Computed values

| Compound | Case | Theory | Remark | Harmonic O-H stretching frequency [cm⁻¹] | Interatomic distance of the O–H bond [Å] | net charge on H by Bader partitioning [e] |
|---|---|---|---|---|---|---|
| hydrogen interstitial in low-density a-InGaZnO$_{4}$ with a density of 5.24 g cm⁻³ | -1 charge state, OH with O bonded to Ga (1.93 Å) and In×2 (2.09/2.61 Å), d(H···O) = 1.59 Å to the next O | r2SCAN meta-GGA | a learned potential made the glass; this method's wavenumbers just missed their lab check | 2798 | 1.011 | 0.64 |